Computed values

the gas-phase reaction Ru(dmbd)(CO)2 + C6H5OH → RuH(OC6H5)(dmbd)(CO)2 (second reactant: a molecular model of a phenolic hydroxyl; surface modeled: an oxidised carbon mask, or a resist; dmbd: 2,3-dimethylbutadiene) was studied in ωB97X-D3(BJ), where its product H-O distance for the bond that was broken equals 2.51 Å, its MBO of the broken H–O bond in the product equals 0.00, its new Ru–H bond length in the product equals 1.57 Å, its Ru-H Mayer BO (bond formed, product) equals 0.87, its new Ru–O bond length in the product equals 2.07 Å and its Ru-O Mayer BO (bond formed, product) equals 0.47.
Within transition-state theory on HSE06-D3(BJ)//r2SCAN+rVV10 with a CCSD(T) cluster correction, the etch step (*N)3Si(OH) + H2O(g) + H2O(g) → (*N)2Si(OH)2 + *NH + H2O(g) (H2O breaking the Si-N back bond, with a second H2O as the proton's relay) on NH2/NH-terminated β-Si3N4(10-10) (4.5 NH2/nm², 4.5 NH/nm²) (1.32 nm² cell) (remark: r2SCAN+rVV10 missed its lab check on barriers) is found to have a base-10 logarithm of the first-order rate constant in s⁻¹ for reaction of the adsorbed reactant at 25 °C of -36.2, a base-10 logarithm of the first-order rate constant in s⁻¹ for reaction of the adsorbed reactant at 250 °C of -15.8 and a base-10 logarithm of the first-order rate constant in s⁻¹ for reaction of the adsorbed reactant at 600 °C of -5.0.